Calculated properties

## (11-20) ScRhZrRuTe2 surface (R3m, no. 160)
RPBE results
adsorption energy of C by RPBE: 2.80 eV

## Pd5B2 (palladium boride) (C2/c, no. 15), (100) facet
RPBE results
adsorption energy of C by RPBE: 3.10 eV
adsorption energy of CH3 by RPBE: 0.68 eV
adsorption energy of C less that of CH3 by RPBE: 2.42 eV

## (010) BaRh2SiAs surface (Cmcm, no. 63)
RPBE results
adsorption energy of C by RPBE: 3.81 eV
adsorption energy of CH3 by RPBE: 0.88 eV
adsorption energy of C less that of CH3 by RPBE: 2.94 eV

## RhZn (Pm-3m), (110) surface
RPBE results
adsorption energy of C by RPBE: 1.80 eV
adsorption energy of CH3 by RPBE: 0.96 eV
adsorption energy of C less that of CH3 by RPBE: 0.83 eV

## (01-12) strontia surface (R-3m, no. 166)
RPBE results
adsorption energy of C by RPBE: 4.32 eV

## Th-Ni-In compound Th2Ni2In (Cmmm, no. 65), (010) facet
RPBE results
adsorption energy of C by RPBE: 1.72 eV

## NiGeSe (Pca21), (010) surface, slab: large
RPBE results
adsorption energy of C by RPBE: 3.03 eV
adsorption energy of CH3 by RPBE: 1.09 eV
adsorption energy of C less that of CH3 by RPBE: 1.94 eV

## HoCoSi (holmium cobalt silicide) (Pnma, no. 62), (101) facet
RPBE results
adsorption energy of C by RPBE: 2.27 eV

## Th-Cu-Cd compound ThCu4Cd (F-43m, no. 216)
RPBE results
adsorption energy of C by RPBE: 2.24 eV

## Tc-Ga-Al compound TcGaAl (P3212, no. 153), (0001) facet
RPBE results
adsorption energy of C by RPBE: 1.99 eV

## Mg14Rh6IrCu21 (R-3)
RPBE results
remark: +2.54 eV on another face
adsorption energy of C by RPBE: 2.83 eV

## Ni2Ga2Ge (nickel gallium germanide) (P-3m1, no. 164), (11-20) facet
RPBE results
adsorption energy of C by RPBE: 3.76 eV
adsorption energy of CH3 by RPBE: 1.03 eV
adsorption energy of C less that of CH3 by RPBE: 2.73 eV

## ScCoGe (scandium cobalt germanide) (Pnma, no. 62), (101) facet
RPBE results
adsorption energy of C by RPBE: 2.00 eV

## Pd-Ga-Sn compound Pd2GaSn3 (R3m, no. 160), (0001) facet, slab: large
RPBE results
adsorption energy of C by RPBE: 4.35 eV
adsorption energy of CH3 by RPBE: 0.87 eV
adsorption energy of C less that of CH3 by RPBE: 3.48 eV

## Rh-Pd-Ga compound RhPdGa (Pnma, no. 62), (210) facet
RPBE results
adsorption energy of C by RPBE: 1.61 eV

## ReCoB4 (rhenium cobalt boride) (Pmma, no. 51), (001) facet
RPBE results
adsorption energy of C by RPBE: 1.20 eV

## (101) tetragonal diplatinum silicide surface
RPBE results
adsorption energy of C by RPBE: 4.25 eV
adsorption energy of CH3 by RPBE: 0.84 eV
adsorption energy of C less that of CH3 by RPBE: 3.41 eV